In2Al5BN8 in P3m1, at 4.5 GPa by PBE → change in volume -2.434 %
WMoRuO9 in P4mm by PET-OMat-S (machine-learned potential) → volume 13.8 Å³ per atom
rhombohedral Pb<sub>2</sub>Ni<sub>3</sub>S<sub>2</sub> in R-3m, rhombohedral, +3% biaxial strain in the (0001) plane by PBEsol (remark: doubtful) → energy relative to the unstrained cell 9.962 meV/atom
CsAgO in I4/mmm, started as I4/mmm by PBE → formation energy -0.78 eV per atom
CdHgAsI in R3m, +0.75% biaxial strain in the (11-20) plane by PBEsol → energy relative to the unstrained cell 0.404 meV/atom, mean in-plane stress, positive in tension 0.291 GPa
monoclinic Co<sub>3</sub>VCa<sub>6</sub>O<sub>12</sub> in C2, monoclinic by PBE+U → largest spin moment on one atom 2.670 μB
monoclinic BiSbSeTe<sub>2</sub> in Cm, monoclinic, +4.5% biaxial strain in the (001) plane by r2SCAN+D3(BJ) → energy relative to the unstrained cell 18.16 meV/atom, mean in-plane stress, positive in tension 1.837 GPa
AlGaIn2O6 in P-6m2, No. 187, -1.5% biaxial strain in the (0001) plane by PBE → energy relative to the unstrained cell 5.238 meV/atom, mean in-plane stress, positive in tension -4.833 GPa
rhombohedral SrCa<sub>2</sub>P<sub>2</sub>O<sub>8</sub> in R-3m, rhombohedral, +3.6% uniaxial strain along [0001], other dimensions held by vdW-DF-cx → hole mass (harmonic mean over directions) 2.069 m_e
monoclinic InSc<sub>5</sub>N<sub>6</sub> in C2/m, monoclinic by r²SCAN → volume 11.6 Å³ per atom
Fe4Co3Ni in P4/mmm, P4/mmm order with 33% unlike pairs by PBE → volume 11.5 Å³ per atom
cubic Mn (manganese) in I-43m, cubic by PBE (remark: doubtful) → lattice constant a 8.645 Å, density 8.190 g/cm³, mean distance to the nearest neighbour 2.268 Å; vs measured: a = 8.865 Å (α (A12)), density = 7.43 g/cm³